DFT results

HSE06@PBE gives the Ca₂FN (112̄0) surface (R3̄m) (3.5 Å thick film) a calculated direct gap Eg,dir of 1.597 eV.

PBEsol predicts that the Ir₄Pt (110) surface (I4/m) (12.9 Å thick film) has a work function Φ of 5.2 eV.